Simulation summary

| Crystal | Symmetry | Case | Method | Mean distance from the doped site to its 15 nearest neighbours [Å] |
|---|---|---|---|---|
| Y2Co12P7 | P-6 | Sc substituting for Y (15-fold site), 1 in 4 | r2SCAN | 2.864 |